DFT results

r2SCAN+rVV10 predicts that trigonal BaBr6NaNp in P-31c has a calculated direct gap Eg^dir of 1.92 eV and a calculated energy gap including spin-orbit interaction of 1.76 eV.
HSE06 gives NdH2Br in R-3m (remark: 4f levels left out) a calculated direct gap Eg^dir of 2.71 eV.
HSE06 gives triclinic CrF6Ti in P-1 a calculated direct gap Eg^dir of 2.74 eV.
HSE06 gives rhombohedral Po2SrTl2 in R-3m a calculated direct gap Eg^dir of 1.75 eV, a calculated energy gap including spin-orbit interaction of 0.75 eV and a calculated SOC-corrected minimum direct gap of 0.82 eV.